Calculated properties

Task: estimate the HSE06 result for K on Ga's site in GaAl3P4 (P-43m) (an ordered alloy, with the pure elements as reservoirs) (remark: not checked against measurements).
Answer: formation energy (EF = Eg/2) 4.37 eV, favoured charge state with the Fermi energy at the middle of the band gap -1 e, defect formation energy at the valence band maximum (q = +1) 4.02 eV, defect formation energy at the valence band maximum (q = 0) 4.57 eV, defect formation energy at the valence band maximum (q = -1) 5.52 eV and defect formation energy at the valence band maximum (q = -2) 6.86 eV

Q: What does rev-vdW-DF2 with HSE06 band edges give for a zinc-for-antimony substitution in monoclinic BiSbTe3 (P2/m) (ordered alloy, chemical potentials referenced to the elemental phases) (remark: an unsure finite-size correction; not checked against measurements)?
A: The formation energy (EF = Eg/2) is -0.12 eV and the favoured charge state with the Fermi energy at the middle of the band gap is -1 e.

Q: What does r2SCAN with HSE06 band edges give for an iron-for-niobium substitution in B-niobia (each chemical potential set to the energy per atom of the pure element) (remark: not checked against measurements)?
A: The formation energy (EF = Eg/2) is 6.69 eV and the favoured charge state with the Fermi energy at the middle of the band gap is -2 e.

Q: What does rev-vdW-DF2 with HSE06 band edges give for a tin-for-molybdenum substitution in α-molybdenum(IV) telluride (each chemical potential set to the energy per atom of the pure element) (remark: not checked against measurements)?
A: The formation energy (EF = Eg/2) is 2.78 eV and the favoured charge state with the Fermi energy at the middle of the band gap is -1 e.

Q: What does rev-vdW-DF2 with HSE06 band edges give for an iridium-for-magnesium substitution in cubic Mg3CdTe4 (P-43m) (ordered alloy, chemical potentials referenced to the elemental phases) (remark: not checked against measurements)?
A: The formation energy (EF = Eg/2) is 4.39 eV and the favoured charge state with the Fermi energy at the middle of the band gap is 0.00 e.

Q: What does rev-vdW-DF2 with HSE06 band edges give for an iron-for-gallium substitution in cubic Ga7AlAs8 (F-43m) (ordered alloy, site 24g, 4 × As at ⟨d⟩ = 2.46 Å, μi = μi(elemental) for every species) (remark: not checked against measurements)?
A: The formation energy (EF = Eg/2) is 1.80 eV and the favoured charge state with the Fermi energy at the middle of the band gap is -1 e.

Task: estimate the r2SCAN with HSE06 band edges result for Ga on Zn's site in MgZn3Se4 (P-43m) (an ordered alloy, with the pure elements as reservoirs) (remark: not checked against measurements).
Answer: formation energy (EF = Eg/2) 0.31 eV and favoured charge state with the Fermi energy at the middle of the band gap 1 e

Q: What does HSE06 give for a lead-for-cerium substitution in cubic cerium(IV) oxide (each chemical potential set to the energy per atom of the pure element) (remark: a hybrid suits this metal reservoir poorly; not checked against measurements)?
A: The formation energy (EF = Eg/2) is 10.05 eV, the favoured charge state with the Fermi energy at the middle of the band gap is 0.00 e, the defect formation energy at the valence band maximum (q = +3) is 6.48 eV, the defect formation energy at the valence band maximum (q = +2) is 7.27 eV, the defect formation energy at the valence band maximum (q = 0) is 10.05 eV and the defect formation energy at the valence band maximum (q = -2) is 14.24 eV.

Task: estimate the r2SCAN with HSE06 band edges result for a niobium-for-silicon substitution in tetragonal hafnium(IV) silicate (HfSiO4) (I4_1/amd) (each chemical potential set to the energy per atom of the pure element) (remark: not converged with the cell's size; not checked against measurements).
Answer: formation energy (EF = Eg/2) 2.52 eV and favoured charge state with the Fermi energy at the middle of the band gap 1 e

Q: What does r2SCAN with HSE06 band edges give for a tellurium-for-selenium substitution in cubic Zn4SeS3 (P-43m) (ordered alloy, chemical potentials referenced to the elemental phases) (remark: not checked against measurements)?
A: The formation energy (EF = Eg/2) is 0.96 eV and the favoured charge state with the Fermi energy at the middle of the band gap is 0.00 e.

Q: What does r2SCAN+rVV10 with HSE06 band edges give for an yttrium-for-antimony substitution in orthorhombic antimony(III) sulfide (Wyckoff 4c, CN = 5 (S), d_avg = 2.70 Å, μi = μi(elemental phase)) (remark: a lower state may be missing; not checked against measurements)?
A: The formation energy (EF = Eg/2) is -4.96 eV and the favoured charge state with the Fermi energy at the middle of the band gap is 0.00 e.

Task: estimate the r2SCAN+rVV10 with HSE06 band edges result for silver at an interstitial site in tetragonal GaAlSb2 (P-4m2) (ordered alloy, chemical potentials referenced to the elemental phases) (remark: a lower state may be missing; not checked against measurements).
Answer: formation energy (EF = Eg/2) 1.31 eV and favoured charge state with the Fermi energy at the middle of the band gap 1 e